First-principles data

1. ZrLi(100) in P4/nmm, 7.5 Å thick film: r²SCAN (remark: doubtful: it includes the strain energy of another functional's geometry) surface energy 1.20 J/m2